First-principles data

compound; space group; method; volume [Å³ per atom]
NiSn2; Pnma, no. 62; r2SCAN meta-GGA; 20.1
BaSr3Sb4O14; Amm2, no. 38; MACE-MPA-0 (machine-learned potential); 15.0